Simulation summary

polar o-Hf0.5Zr0.5O2 with 6.25% of the cations replaced by Te, stress-free, one quasi-random Hf15Zr15Te2O64 cell by r²SCAN (remark: not checked against measurements) -> unit-cell edge length a 5.292 Å, lattice constant b 5.067 Å, c-axis length 5.089 Å
amorphous In-Zn oxide (In:Zn = 1:1), Zn atom (with a share of the trapped electrons; neighbours O at 1.95, 1.97 and 2.01 Å; nearest metal In at 2.65 Å; 4.96 Å from the defect) at interstitial H (charge -1; as a hydroxyl; nearest metals Zn at 2.3 Å, In at 2.5 Å, In at 2.6 Å, In at 2.8 Å and In at 2.8 Å) by r²SCAN (remark: a learned potential made the glass; metals trap two of the electrons, and in HSE06 such forms are almost never as stable as charge +1; includes a lasting rearrangement of the glass) -> s-electron gain inside the atomic sphere vs. the same atom with no defect 0.06
bare noncrystalline Al2O3, RuO4 adsorbed, 1.11 nm² cell, gas at 10 Pa by transition-state theory on optB88-vdW//r²SCAN+rVV10 (remark: not checked against measurements; one patch of a glass that a learned potential made) -> log10(θ) at adsorption-desorption equilibrium for the intact molecule, 250 °C, reactions ignored -0.5
a-Si3N4 with 4.3 NH2/nm² and 4.3 NH/nm², etch step (*N)2(*NH)Si(NH2) + HF(g) → (*N)2(*NH)SiF + NH3(g) (HF replacing NH2, with a neighbouring group of the surface as the proton's relay), at the Si that starts bonded to N at 1.71, N at 1.71, N at 1.81 and N at 1.85 Å, whose 1.71 Å bond breaks, 1.16 nm² cell by r²SCAN+rVV10 (remark: its edge-sharing tetrahedra may be unusually reactive; one patch of a glass that a learned potential made; one site of one small amorphous model; other bonds change too; the surface is metastable, as it has a lower form) -> ZPVE term in ΔEr (sep. reactants → sep. products) 0.03 eV
orthorhombic YAlSi [Cmcm], r2SCAN structure, axes a < c < b by r²SCAN + Boltzmann transport with a constant relaxation time (remark: this method missed its lab check on Hall coefficients for a constant mean free path; the mean Hall coefficient's sign depends on the scattering that is assumed; so anisotropic that a polycrystal's value can lie far from the mean) -> ordinary RH at 295 K (H ∥ a, low-field limit, negative if electron-like) -2.52 ×10⁻¹⁰ m³/C, ordinary RH (B ∥ b, B → 0, 295 K) -3.37 ×10⁻¹⁰ m³/C, weak-field ordinary Hall constant at 295 K for a c-axis field (positive if hole-like) 3.82 ×10⁻¹⁰ m³/C, ordinary RH at 295 K (low-field limit, directional average, negative if electron-like) -0.690 ×10⁻¹⁰ m³/C
hexagonal LaPdHg [P-62m], r2SCAN structure by r²SCAN + SOC + Boltzmann transport with a constant mean free path (remark: the same calculation in r2SCAN missed its lab check) -> ordinary RH at 295 K (H ∥ a, low-field limit, negative if electron-like) -0.435 ×10⁻¹⁰ m³/C, weak-field ordinary Hall constant at 295 K for a c-axis field (positive if hole-like) 5.21 ×10⁻¹⁰ m³/C, ordinary RH at 295 K (low-field limit, directional average, negative if electron-like) 1.45 ×10⁻¹⁰ m³/C
c-indium oxide, Fe_{i} diffusion, path: the lowest for long-range travel, charge +2 by r²SCAN (remark: a rival form or path lies close; the supercell may bias an open shell's anisotropy; not checked against measurements) -> lowest principal component of the activation elastic dipole tensor, transition state minus the orientation average of the ground state (positive if the crystal expands) 1.6 eV, middle eigenvalue of ΔP = P_saddle − ⟨P_ground state⟩, with ⟨ ⟩ the average over orientations (positive for lattice expansion) 4.0 eV, highest principal value of the activation elastic dipole tensor (saddle point minus orientation-averaged ground state, positive for expansion) 6.7 eV
hexagonal InNbS2 [P-6m2], r2SCAN structure by r²SCAN + SOC + Boltzmann transport with a constant mean free path (remark: not checked against measurements) -> transverse orbital magnetoresistance Δρ/ρ at Bλ = 100 T nm (averaged over three axes) 1.3 %, transverse orbital magnetoresistance Δρ/ρ at Bλ = 1000 T nm (averaged over three axes) 41 %, orbital Δρ∥/ρ0 averaged over three axes at Bℓ = 100 T·nm 0.37 %, orbital Δρ∥/ρ0 averaged over three axes at Bℓ = 1000 T·nm 7.8 %
hydrogenated amorphous silicon carbonitride (SiCN:H) with 39% H (modelled as Si36N22C28H54), one Ar atom, at one cell's lowest site, centred 2.94 Å from the nearest atom of the undisturbed glass, closest contact Ar to H 2.95 Å, at rest by r²SCAN+rVV10 (remark: the glass is a bond-switching model) -> ω_harm of the guest (highest mode, fixed host) 50 1/cm, 2nd highest harmonic frequency from the guest-only partial Hessian 40 1/cm
hexagonal ruthenium [P63/mmc], cleavage along a (0001) plane doped with Cu at Ru sites, 3.95 Cu per nm² or 1 per 4 primitive cells of the plane, neutral cell, cut between atomic planes 2.13 Å apart, with Cu in the crystal before cleaving by r²SCAN -> Cu Bader charge 0.08 e, shortest copper-ruthenium distance 2.646 Å, dilation normal to the plane of the sheet -0.07 Å
Sb-doped 3C-SiC (F-43m, 7.6×10²⁰ cm⁻³, 1.56% of Si sites substituted), periodic array of neutral dopants, at the undoped r2SCAN lattice, no spin-orbit coupling by TASK on r²SCAN geometries (remark: the same calculation in HSE06 missed its lab check) -> optical mass for the same number of electrons added to the frozen bands of the undoped host 0.322 m0, unscreened intraband plasma energy ħω_p of the dopant-free host with the Fermi level rigidly shifted to the same electron density 1.80 eV
amorphous indium gallium zinc oxide with an atomic ratio of In:Ga:Zn = 1:3:2, Zn atom (bonded to 4 O at 1.84 to 2.12 Å), defect-free, quenched sample 7 by LAK on r²SCAN geometries (remark: such values missed their lab check; a learned potential made the glass) -> ⁶⁷Zn quadrupole coupling constant (C_Q) -34.1 MHz
isolated neutral Cr–Ge atom pair, lowest electronic state found, classical scattering by the repulsive part of the potential, by centre-of-mass energy by scalar-relativistic r²SCAN (remark: not checked against measurements) -> momentum-transfer cross section at 100 eV 3.67 Å², momentum-transfer cross section at 300 eV 2.23 Å², momentum-transfer cross section at 1000 eV 1.14 Å², momentum-transfer cross section at 3000 eV 0.581 Å²
the aqueous conversion of [La(C6H5O7)(H2O)6] (tricapped trigonal prismatic, singlet, ligand bound by 3 carboxyl O, protonated at alcohol O) to [La(C6H5O7)(H2O)5] (dodecahedral, singlet, ligand bound by 1 alcohol OH and 2 carboxyl O, protonated at coordinated alcohol O), balanced by liquid water; ligand, in any protonation state: citrate by r²SCAN-D4/SMD//B3LYP-D4 with no outer waters (remark: not checked against measurements) -> ΔG°(25 °C) -9.4 kJ/mol
reaction Ti(N(CH3)2)4(g) + 1/2 [AlI3]2(g) + 3/2 H2(g) → TiAl(s) + 2 HN(CH3)2(g) + 2 CH3NCH2(g) + 3 HI(g) by ωB97M(2) with measured sublimation enthalpies and rev-vdW-DF2's formation energy of the solid (remark: the same calculation in ωB97M-V missed its lab check) -> ΔH_298K for the reaction 6.22 eV
the reactant complex of the gas-phase reaction Si(CH3)3(N(CH3)2) + B(OH)(OSiH3)2 → Si(CH3)3(OB(OSiH3)2) + HN(CH3)2, singlet; second reactant: a molecular model of boron's hydroxyl; surface modeled: silica by PW6B95-D3(BJ)//ωB97X-D3(BJ) (remark: not checked against measurements) -> enthalpy minus the summed enthalpies of the isolated reactants, all at 298 K -37.0 kJ/mol
gas-phase reaction CdEt → Cd + Et by a collision-limit estimate on r²SCAN-D4//PBE0-D3(BJ) (remark: not checked against measurements; at the collision or kT/h limit) -> upper limit of log10 k∞ (k∞ in s⁻¹) at 300 °C 13.1
wz-ZnO with Mg on 25% of all cation sites, ordered into alternate cation layers along c, stress-free, Zn36Mg12O48 cell by r²SCAN+rVV10 (remark: not checked against measurements) -> longitudinal bulk acoustic wave velocity along the c axis, open circuit 6.76 km s⁻¹
bare Ir(111), Cl atom (in Cl2In; bonded to In) of reacted InCl3 (split into Cl2In (on Ir) and Cl (on Ir)), coverage 0.98 per nm² by r²SCAN ΔSCF on r²SCAN+rVV10 geometries (remark: its lab check passed, but had no case like this; other products may be lower; a charge-transfer final state, so the main line may lie higher) -> Cl 2p3/2 core-level binding energy (CLBE, Fermi-level reference, aligned to one measured peak) 197.86 eV
the aqueous conversion of [Ge(C6H4O2)2(H2O)2] (octahedral, singlet, ligand bound by 4 phenolic O) to [Ge(C6H4O2)(C6H5O2)(OH)(H2O)] (trigonal bipyramidal, singlet, ligand bound by 3 phenolic O, protonated at phenolic O), balanced by liquid water; ligand, in any protonation state: catecholate by PBE0-D3(BJ)/SMD//B3LYP-D4 with no outer waters (remark: not checked against measurements) -> ΔG°(25 °C) 10.6 kJ/mol
H-covered 3C-SiC(001)-2×1, neutral P atom on Si's site, 1.52 nm² cell by RPBE//r²SCAN+rVV10 (remark: r2SCAN+rVV10 missed its lab check; a carrier lies partly on the slab's underside) -> segregation energy from layer 9 to the surface layer, negative if favorable -0.20 eV, energy of the atom in the third layer between the dimer rows relative to the ninth layer 0.24 eV, third-layer segregation energy under a dimer row, referenced to the ninth layer, negative if favourable 0.22 eV, segregation energy from the ninth atomic layer to the top atomic layer, with that site's H gone to the gas as ½ H2 (negative if favourable) -1.28 eV
cubic gallium arsenide [F-43m], interstitial zinc at the 30° Shockley partial with an gallium core, Burgers vector 1/6⟨112⟩, line along ⟨110⟩, glide plane (111), core structure: glide set, with its core atoms paired along the line, one defect per 16.0 Å of line by HSE06 on r²SCAN geometries (remark: not checked against measurements) -> lowest-formation-energy charge state in the dislocation core, EF at midgap 2 e, equilibrium charge state q in the bulk for EF = E_VBM + Eg/2 2 e, Fermi level above the bulk VBM at which the defect in the bulk changes between charge states +2 and 0 0.78 eV
non-crystalline Zn2SiO4, reaction Zn-O + H2O → Zn-OH + H-O of one molecule with one Zn-O bond, mean over 3 typical bonds by rev-vdW-DF2 on r²SCAN+rVV10 geometries (remark: barely checked against measurements; a learned potential made the glass; probably about 0.2 eV too low, to judge by coupled cluster on molecules; the search is unsure in glasses with a metal; many such bonds gave no path; at some sites the attacked bond doesn't fully break; a higher saddle may lie on the way; at some sites a higher saddle may lie on the way; at some sites it includes a lasting rearrangement of the glass) -> saddle-point energy (isolated molecule + pristine glass taken as zero) 1.20 eV
amorphous indium gallium zinc oxide with an atomic ratio of In:Ga:Zn = 2:3:1, O atom (bonded to 1 In and 2 Ga; 2.84 Å from the defect) at interstitial H (charge -1; as H on metal; nearest metals Ga at 1.8 Å, In at 2.0 Å, Ga at 2.8 Å, Ga at 3.0 Å and Ga at 3.2 Å) by r²SCAN (remark: not checked against measurements; a learned potential made the glass; usually not the lowest form at this charge; without the cell's charged background, about 0.2 eV higher per unit of positive charge; with the core hole its sign may differ) -> O 1s XPS binding energy shift (initial-state approximation) referenced to the mean of all O sites in the defect-free film 0.03 eV, initial-state ΔBE(O 1s) vs. the same atom without the defect -0.24 eV